DFT results

Ga5Al3TeSe7 in No. 156, -2.25% biaxial strain parallel to (0001), zero out-of-plane strain
functional: LDA
calculated band gap: 0.17 eV

TaTi2W3Al2 in No. 5
functional: AM05
calculated band gap: 0.00 eV

C17H10N5O8S4 in No. 2
functional: DD-r2SCANH
remark: doubtful: the k-mesh, or the interpolation on it, may be too coarse
calculated band gap: 1.66 eV

Pt7Ni in No. 225, -3% [111] uniaxial strain, lateral dimensions fixed
functional: r²SCAN
calculated band gap: 0.00 eV

Li3SbSSe3 in No. 160
functional: HSE06
calculated band gap: 3.07 eV

K2LiGaF6 in Fm-3m, at 10 GPa
functional: r²SCAN
calculated band gap: 8.26 eV

AlB2 in No. 191, uniaxial strain ∥ [1-100]: +2%
functional: r2SCAN+D3(BJ)-ATM
calculated band gap: 0.00 eV

Mn4Rh4Ir3PtSi4 in P-43m
functional: LDA
calculated band gap: 0.00 eV

C6N6O3 in No. 4, at a pressure of 6 GPa
functional: r2SCAN+D4
calculated band gap: 2.60 eV

BaZnO2 in P3121
functional: DSH
calculated band gap: 5.14 eV

CuS2O7 in No. 2, at a pressure of 9 GPa
functional: PBEsol
remark: doubtful: the cell isn't fully relaxed
calculated band gap: 0.00 eV

ZrNbFe2P2 in No. 31, +3% shear deformation between [001] and [010]
functional: mTASK
calculated band gap: 0.00 eV